Simulation summary

- Pd15CuIn4 (space group P4/mmm): DFT (r2SCAN) interband ε2 (0.5 eV) 121, interband ε2 (0.75 eV) 61, interband ε2 (1 eV) 30, interband ε2 (1.25 eV) 24, interband ε2 (1.5 eV) 23, interband ε2 (2 eV) 22
- AgSn₃Te₄ (space group I4/mmm): r2SCAN+rVV10 interband ε2 (3 eV) 16, interband ε2 (5 eV) 4.0